Computed values

Formula, System, Functional, Remark, non-local dispersion part of the adsorption energy [eV]
adsorbed XeF2 on θ-phase TaN(0001) with every next-layer N site taken by NH, "coverage 1.12 per nm², reacted: split into Xe (unbound) and 2 × HF (with H from the surface, unbound), 2 Xe-F bonds opened", r2SCAN+rVV10, an idealized termination, -0.20